Calculated properties

With HSE06-D3(BJ)//r2SCAN+rVV10, we obtain for the etch step (*N)3Si(OH) + H2O(g) + H2O(g) → (*N)2Si(OH)2 + *NH + H2O(g) (H2O breaking the Si-N back bond, with a second H2O as the proton's relay) on β-Si3N4(10-10) with a mixed termination of 4.5 NH2 nm⁻² and 4.5 NH nm⁻² (supercell cross-section 1.32 nm²) (remark: r2SCAN+rVV10 missed its lab check on barriers) an E_a (from the adsorbed state) of 2.76 eV, an E_TS (relative to separated reactants) of 1.52 eV and an energy barrier for the back reaction from the adsorbed product complex of 1.47 eV.
Calculations on the reaction SnH4(g) + H* → SnH3* + H2(g) (exchange with a surface group; the molecule's Sn atom gives one of its own H atoms to the leaving group, and takes the surface's) at a surface Si atom at a step's edge on H/Si(001)-(2×1) with unrebonded SB-type steps (periodic surface cell, 4.73 nm²) with ωB97M-V//r2SCAN+rVV10 with a CCSD(T) cluster correction (remark: not checked against measurements) yield an E_a from the adsorbed state of 2.12 eV, a TS energy vs. separated reactants of 1.82 eV, a reverse barrier height with respect to the products in their adsorbed state of 2.27 eV and an overall reaction barrier, maximum energy rise from any state to a subsequent state, including product desorption of 2.12 eV.
Calculations on the reaction O-Sn(NMe2)3* + H2O2 → O-Sn(NMe2)2(OOH)* + HNMe2 (co-reactant's ligand exchange; following O-H* + Sn(NMe2)4 → O-Sn(NMe2)3* + HNMe2; the grafted Sn is bonded to one O of the surface) on α-cristobalite SiO2(101) with 4.9 single silanols per nm² (1.63 nm² cell) with rev-vdW-DF2//r2SCAN+rVV10 (remark: r2SCAN+rVV10 missed its lab check on barriers) yield an activation energy E_a measured from the adsorbed state of 0.14 eV, an energy of the transition state with respect to the infinitely separated reactants of -0.77 eV, a back-reaction barrier from the surface-bound products of 0.36 eV and an effective barrier with desorption included (largest climb from any state to a later one along the reaction path) of 0.86 eV.
Calculations on the reaction GeH3C4H9(g) → GeH2C4H9* + H* (dissociative adsorption) at the two atoms of one dimer (bare Ge and bare Ge) on clean germanium (001) surface with a 2×1 reconstruction (periodic surface cell, 2.56 nm²) with rev-vdW-DF2//r2SCAN+rVV10 (remark: r2SCAN+rVV10 missed its lab check on barriers) yield an E_a from the adsorbed state of 0.63 eV, a TS energy vs. separated reactants of 0.01 eV, an activation energy of the reverse reaction of 1.59 eV and an overall energy barrier (largest rise from any state to a later one) of 0.63 eV.
With RPBE//r2SCAN+rVV10, we obtain for the reaction Ga(CH3)2* + H* → GaCH3* + CH4(g) (elimination from an adsorbed fragment; the group's CH3 leaves with the other site's H) at two bonded surface atoms (Ge-Ga(CH3)2 and Ge-H) on otherwise H-covered Si(110) (1.25 nm² cell) (remark: not checked against measurements) an E_a of 1.75 eV and a back-reaction barrier from the surface-bound products of 1.43 eV.
Calculations on the etch step *AsH2 + *AsH → *As + AsH3(g) (AsH3 forming from AsH2 and a neighbouring AsH; once the site has reacted with 3 HBr) on unpassivated GaAs(110) surface (supercell cross-section 1.35 nm²) with HSE06-D3(BJ)//r2SCAN+rVV10 (remark: not checked against measurements; the initial surface may have a lower form) yield an E_a of 0.56 eV.
Calculations on the reaction SiH3(NiPr2) → SiH3* + NiPr2* (dissociative adsorption) on bare wurtzite ZnO(10-10) (1.34 nm² cell) with HSE06-D3(BJ)//r2SCAN+rVV10 (remark: r2SCAN+rVV10 missed its lab check on barriers; a barrierless path may exist; a lower path may exist; other bonds change too; the path was followed in a higher electronic state) yield a barrier height with respect to an intermediate of 0.74 eV, a TS energy vs. separated reactants of -0.77 eV, an E_b,rev from an intermediate state of 0.60 eV and an overall energy barrier (largest rise from any state to a later one) of 0.74 eV.
With RPBE//r2SCAN+rVV10, we obtain for the ligand transfer F* + SiCl4 → Cl* + SiFCl3, which hands Cl to a top Al atom (originally bonded to 5 F; already with 1 Cl in place of as many F) on fivefold-coordinated site on the α-AlF3 (01-12) surface (1.92 nm^2 surface supercell) (remark: r2SCAN+rVV10 missed its lab check on barriers; other bonds change too; the barrier may be largely the molecule's release from another site) an E_a from the adsorbed state of 1.20 eV, an E_TS relative to the separated reactants of 1.59 eV and an energy barrier of the back reaction from the adsorbed products of 0.20 eV.
With HSE06-D3(BJ)//r2SCAN+rVV10, we obtain for the etch step *Ti + *OH + HCl(g) → *Ti-Cl + H2O(g) (HCl turning OH into H2O) on hydroxylated anatase TiO2(001) with 4.7 terminal OH/nm² (1.28 nm^2 surface supercell) (remark: not checked against measurements) an E_a from the adsorbed state of 0.53 eV, an E_TS relative to the separated reactants of -0.01 eV and an energy barrier of the back reaction from the adsorbed products of 0.38 eV.